DFT results

With Stillinger-Weber (force field), we obtain for Hg7Se5Te2 in R3m a lowest optical phonon frequency at Γ (imaginary shown as negative) of 17.51 cm-1.
With r²SCAN, we obtain for Co4PtNi5 in C2/m a magnetic moment of 1.1 μ_B/atom.
With PET-OMAD-S (machine-learned potential), we obtain for WZn7 in Fm-3m a ΔHf of 0.0 eV/atom.
With r²SCAN, we obtain for Hf2TaGe2 in P4/mbm a lattice parameter a of 6.918 angstrom, a length of lattice vector c of 3.731 angstrom, a mass per unit volume of 12.71 g/cm³ and a mean nearest-neighbour distance of 2.636 angstrom.
Calculations on CePd2Zn3 in P6/mmm with MS-B86bl yield a magnetic moment of 0.2 μ_B/atom.
Calculations on MoPtSe2Te2 in P-3m1 with PBEsol+DMFT yield a max. long-lived d moment (PM state) of 0.232 μ_B, a largest instantaneous d-electron local moment of 1.872 μ_B and a ratio of the quasiparticle effective mass to the band mass of 1.182.
With PET-OMat-S (machine-learned potential), we obtain for CdSiAs2 in Amm2 an average volume per atom of 26 Å3/atom.
With PET-OMat-S (machine-learned potential), we obtain for CsCoS2 in Immm (biaxial ε∥ = -2.25%, (100) plane) (remark: doubtful: it relaxed to a cell whose proportions differ from the given one's by over 8%) an energy relative to the unstrained structure of 3.765 meV per atom and a mean in-plane stress σ∥ (positive = tensile) of -0.909 GPa.